Simulation summary

Formula & Space group & Functional & Remark & Result \\
\hline
LiTaRuSn & No. 216 & SCAN & - & hole mass (harmonic mean over directions) 0.583 m_e \\
ordered GeTe0.5SSe0.5 & No. 8 & rVV10 & - & hole mass (harmonic mean over directions) 1.377 m_e; highest zone-centre vibration of the computed cell 373.9 cm⁻¹; energy of mixing from Ge2S3Se and Ge2Te3Se in the Cm structure 19.87 meV/atom \\
Sc4Se4TeS & C2/m & PBEsol & - & hole mass (harmonic mean over directions) 0.279 m_e; shear modulus (Hill average) 32.54 GPa; Young's modulus (Hill average) 79.97 GPa; highest zone-centre vibration of the computed cell 302.9 cm⁻¹; energy of mixing from Sc2Se2Te and Sc2Se2S in the Immm structure 25.57 meV/atom; Poisson's ratio (Hill average) 0.229 \\
CsLiSnBr6 & No. 149 & PBEsol & doubtful & hole mass (harmonic mean over directions) 4.387 m_e \\
Ga3BP4 & No. 115 & OFR2 & - & hole mass (harmonic mean over directions) 0.242 m_e \\
LiAl2NbO6 & No. 146 & PBEsol & - & hole mass (harmonic mean over directions) 2.310 m_e; shear modulus (Hill average) 84.09 GPa; Young's modulus (Hill average) 215.7 GPa; elastic constant C11 317.2 GPa; elastic constant C12 144.1 GPa \\
ordered Na0.5Li1.5SrS2 & No. 8 & LDA & - & hole mass (harmonic mean over directions) 0.684 m_e \\
Ca4SeSF4 & No. 12 & r2SCAN & doubtful & hole mass (harmonic mean over directions) 1.038 m_e \\
Cu2ZnCl4 & No. 121 & SCAN+rVV10 & - & hole mass (harmonic mean over directions) 1.856 m_e \\
ordered Ba0.5Sr0.25Ca0.25Se & No. 10 & AM05 & - & hole mass (harmonic mean over directions) 0.463 m_e \\
Ca3SeTe2 & No. 164 & PBEsol+D3(BJ) & - & hole mass (harmonic mean over directions) 0.348 m_e \\
Pb3MgSe4 & No. 123 & r2SCAN & - & hole mass (harmonic mean over directions) 0.126 m_e \\
ordered Cs0.25Rb0.25Li0.5Br0.25Cl0.75 & No. 8 & r2SCAN & doubtful & hole mass (harmonic mean over directions) 2.074 m_e \\
KNaC2N2 & C2/c & PBEsol & doubtful & hole mass (harmonic mean over directions) 3.391 m_e \\
MgAu2GeS4 & No. 82 & PBEsol+D3(BJ) & doubtful: the gap is so narrow that the bands may be inverted & hole mass (harmonic mean over directions) 0.172 m_e \\
Li3H2F & Immm & AK13 & - & hole mass (harmonic mean over directions) 1.622 m_e \\